Calculated properties

Formula	Space group	System	Theory	Remark	Result
beta-Ga2O3 (010) (clean surface)	-	C atom (bonded to 2 C and O) of intact adsorbed hexafluoroacetylacetone (enol), coverage 0.73 per nm²	HSE06 ΔSCF on r2SCAN+rVV10 geometries	its lab check passed, but had no case like this; the surface is metastable, as it has a lower form; at best metastable, as a reacted form is lower; a bond of the surface opens	C 1s core-level binding energy (CLBE, from the surface's pre-adsorption vacuum level, aligned to one measured peak) 293.11 eV
Ir	Fm-3m, #225	In randomly substituted for Ir, 12.0 per 100 lattice sites	LDA on PBEsol geometries	-	electronic density of states at the Fermi energy, N(EF) 0.91 states/(eV atom)
Si dangling bond with three C back-bonds where N replaces the Si, near a SiO2/4H-SiC(11-20) interface	-	0.8 Å into the 4H-SiC from interface 2	HISS	one site in one model; shallow levels aren't counted	thermodynamically stable charge state with EF at the 4H-SiC valence band maximum 1 e; stable defect charge in the n-type limit (EF = E_CBM) of 4H-SiC 0.00 e
the first transition state in the aqueous cleavage of the Si-N bond of SiF3-N(CH3)2 (a cluster model of SiCN) by HF	-	3 further explicit waters, etchant at 1 mol/L, associative path; at this point: Si-F forms and H transfer	ωB97M-V/SMD//B3LYP-D4	-	WBI of the Si–N bond to the leaving group 0.79; net atomic charge of the silicon centre from intrinsic atomic orbitals 2.03 e; leaving-nitrogen IAO charge -0.72 e; Si-F Wiberg bond order (forming bond) 0.16
aqueous Y-O scission with HF2⁻ as the etching species (Y(OH)F(H2O)-OY(OH)2(H2O) cluster for Y2O3)	-	3 further explicit waters, etchant at 1 mol/L, a path on which the metal first binds the new group	B3LYP-D4/C-PCM	this method missed its lab check; the metal has fewer neighbors than in many solids, so may react far more easily than its film; the metal may hold too few waters; ωB97M-V's barriers on metals are below measured ones; forms with a further bridge, which can be much lower, were left out	Gibbs free energy increase at 25 °C between the two points that define the ωB97M-V barrier 48.5 kJ mol⁻¹
N diffusion along the Σ5 (310)[001] symmetric tilt grain boundary in bcc W	-	-	RPBE	the same calculation in r2SCAN missed its lab check	energy difference between substitutional N and the most stable state of N there 1.76 eV; ΔE(N_i) relative to the most stable N state there 0.00 eV
[MoO2(C3H2O4)(C3H3O4)(H2O)]- in aqueous media	-	distorted octahedral, singlet, ligand bound by 3 carboxyl O, protonated at carboxyl O; ligand, in any protonation state: malonate	B3LYP-D4/C-PCM with no outer waters	-	shortest Mo–O bond distance to the ligand's carboxyl O 1.983 angstrom; longest Mo–O(carboxyl) bond length 2.097 angstrom; minimum Mo–O(oxo) distance 1.696 angstrom; longest bond length from Mo to oxo 1.706 angstrom; length of the Mo–O(aqua) bond 2.385 angstrom
layered hexagonal (held flat) Zn0.67Mg0.33O with S on 2.08% of the anion sites	-	stress-free, one quasi-random Zn32Mg16O47S cell	r²SCAN	not checked against measurements	ΔE relative to wurtzite 69.8 meV per formula unit
surface reaction HCOOH_ads → COOH_ads + H_ads on Mo(321) with 7.2 × 10¹⁴ cm⁻² of preadsorbed Cl	-	1.11 nm² cell	harmonic transition-state theory on optB88-vdW//rev-vdW-DF2	the same calculation in rev-vdW-DF2 missed its lab check on clean surfaces' barriers; the barrier may be too high, as the path starts above the reactants' lowest state; any barrier to entering the layer is left out	decadic logarithm of the reactive sticking coefficient at 300 °C in the absence of blocking by the layer -1.6
wurtzite-structure ZnO with 2.08% cation-site occupancy by tin and 2.08% charge-compensating metal-site vacancies	-	stress-free, one quasi-random Zn46SnO48 cell	GGA-PBEsol	not checked against measurements; the gap is narrow, which makes responses unsure	electromechanical coupling coefficient k_t² 9.1 %
PtSe2/CuBiP2S6 heterostructure (monolayer on polar monolayer)	-	√3×√3 on 1×1 cells, rotated by 30°, the polar layer strained to fit, the polar layer's dipole towards PtSe2, which lies on its side with the Cu	HSE06 on r2SCAN+rVV10 geometries	not checked against measurements	computed band gap 1.94 eV
α-Al2O3	R-3c	Hf on Al's site next to a vacancy of Al, charge 0, spin 1, about C1 symmetry, nucleus: O with 3 Al at 1.87 to 1.93 Å, 3.26 Å from the atom with the most spin	DD-PBE0 on HSE06 geometries	-	isotropic hyperfine parameter a for ¹⁷O -28.2 MHz; ¹⁷O anisotropic HFCC A_aniso (A∥ = A_iso + 2A_aniso) -63.7 MHz; eQV_zz/h at the ¹⁷O nucleus -13.8 MHz; net unpaired spin inside the atomic Voronoi polyhedron 0.823 electrons